Computed values

Q: What does r2SCAN meta-GGA give for Fe2Co3Pt4 (space group C2/m)?
A: The plasma frequency is 5.12 eV, the rms Fermi velocity is 4.79 ×10⁵ m/s, the resistivity times mean free path is 12.7 ×10⁻¹⁶ Ω m², the lowest plasma frequency is 4.92 eV, the highest plasma frequency is 5.50 eV and the resistivity times mean free path along best axis is 11.2 ×10⁻¹⁶ Ω m².

Task: estimate the r2SCAN meta-GGA result for orthorhombic Sr₂MgPt₂ (space group Immm).
Answer: plasma frequency 4.63 eV, rms Fermi velocity 6.86 ×10⁵ m/s, resistivity times mean free path 16.8 ×10⁻¹⁶ Ω m², lowest plasma frequency 3.62 eV, highest plasma frequency 5.24 eV and resistivity times mean free path along best axis 14.2 ×10⁻¹⁶ Ω m²

Task: estimate the r2SCAN meta-GGA result for HfTi2Ni2Pd2As4 (space group Pm).
Answer: plasma frequency 0.96 eV, rms Fermi velocity 1.95 ×10⁵ m/s, resistivity times mean free path 110 ×10⁻¹⁶ Ω m², lowest plasma frequency 0.77 eV, highest plasma frequency 1.06 eV and resistivity times mean free path along best axis 84.7 ×10⁻¹⁶ Ω m²

Q: What does r2SCAN+rVV10 give for monoclinic PdRh₂Te₆ (space group C2/m)?
A: The plasma frequency is 3.07 eV, the rms Fermi velocity is 4.89 ×10⁵ m/s, the resistivity times mean free path is 27.5 ×10⁻¹⁶ Ω m², the lowest plasma frequency is 2.53 eV, the highest plasma frequency is 3.47 eV and the resistivity times mean free path along best axis is 22.0 ×10⁻¹⁶ Ω m².